Formula; Case; Method; Remark; Result
an O vacancy with added 2 H near the interface of amorphous SiO2 on amorphous InGaZnO4 (model 2); 2.3 Å into the amorphous InGaZnO4 from interface 1; HISS; "one site in one model; the defect moves or rebonds away from this site; an unsure charge correction; a lower structure may be missing; the passivant doesn't stay bonded at the defect; its depth differs with its charge; not checked against measurements"; "binding energy of 2 H relative to free atoms (positive = bound), with the Fermi level at the valence band maximum of amorphous InGaZnO4 11.74 eV; E_b relative to 2 free H atoms (positive if bound), E_F at midgap of a-InGaZnO4 8.19 eV; energy required to remove 2 H as free atoms, with E_F at the CBM of amorphous InGaZnO4 4.64 eV"
V_O–2H complex near the interface of a-Al2O3 on a-InGaZnO4; z = 0.2 Å into amorphous InGaZnO4, with z = 0 at interface 1; HISS; "one site in one model; not checked against measurements"; energy required to remove 2 H as free atoms, with E_F at the CBM of amorphous InGaZnO4 4.96 eV